crystal	space group	method	result
Ba<sub>3</sub>B<sub>2</sub>S<sub>6</sub>	C2/c	r2SCAN+rVV10	rms vibrational amplitude of S in the a direction at 298 K 0.120 Å; b-axis RMS displacement of S at 298 K 0.104 Å; r.m.s. amplitude of thermal vibration of S along the c-axis at T = 298 K 0.111 Å
TaNi<sub>3</sub>	Pmmn	DFT-r2SCAN	rms vibrational amplitude of Ta in the a direction at 298 K 0.059 Å; b-axis RMS displacement of Ta at 298 K 0.058 Å; r.m.s. amplitude of thermal vibration of Ta along the c-axis at T = 298 K 0.058 Å; rms vibrational amplitude of Ni in the a direction at 298 K 0.067 Å; b-axis RMS displacement of Ni at 298 K 0.065 Å; r.m.s. amplitude of thermal vibration of Ni along the c-axis at T = 298 K 0.066 Å
TiSn<sub>7</sub>O<sub>16</sub>	Immm	DFT-r2SCAN	rms vibrational amplitude of O in the a direction at 298 K 0.077 Å; b-axis RMS displacement of O at 298 K 0.079 Å; r.m.s. amplitude of thermal vibration of O along the c-axis at T = 298 K 0.063 Å
Fe<sub>3</sub>SnGe	R-3m	DFT-r2SCAN	r.m.s. amplitude of thermal vibration of Fe along the c-axis at T = 298 K 0.083 Å; rms displacement of Fe perpendicular to c at 298 K 0.076 Å; r.m.s. amplitude of thermal vibration of Sn along the c-axis at T = 298 K 0.070 Å; rms displacement of Sn perpendicular to c at 298 K 0.086 Å; r.m.s. amplitude of thermal vibration of Ge along the c-axis at T = 298 K 0.091 Å; rms displacement of Ge perpendicular to c at 298 K 0.074 Å